Crystal & Space group & Case & Method & Remark & Result \\
\hline
K2WO3(TeO3) & P21/m & - & HSE06 hybrid DFT & - & volume per atom 18.4 Å3/atom \\
AlN (aluminum nitride) & Fm-3m & - & HSE06 hybrid DFT & - & magnetic moment per atom 0.00 Bohr magnetons per atom \\
CaFeScO4 & P21/m & (201) surface & r²SCAN+U & may be polar & surface energy σ 1.49 J m⁻² \\
YTe$_{2}$S & Cmcm & - & r2SCAN meta-GGA & - & r2SCAN electron-phonon resistivity at 300 K in the lowest-resistivity direction 10.24 μΩ-cm; r2SCAN electrical resistivity anisotropy ratio (max/min) 581.07; phonon-limited resistivity at 77 K from the Ziman formula (r2SCAN) 3.06 μΩ-cm; r2SCAN relative temperature coefficient of the electron-phonon resistivity, d(ln ρ)/dT, at 300 K 0.349 % per K; r2SCAN Drude scattering time τ at 300 K 6.8 fs; r2SCAN plasma frequency 6.66 eV \\
Cs$_{2}$S (cesium sulfide) & P-3m1 & (01-12) surface plane & r²SCAN+rVV10 & - & surface energy σ 0.17 J m⁻² \\
PdTi$_{6}$As & Pm-3 & - & r²SCAN, Reuss's bound at 300 K & - & Reuss bulk modulus K$_{R}$ at 300 K (r2SCAN) 133.9 GPa \\
KSbSeS & P1 & - & r²SCAN+rVV10 & - & compression modulus 17 GPa \\
BeZnSe$_{2}$ & I-42d & - & TASK & - & computed direct–fundamental bandgap difference (TASK) 0.00 eV \\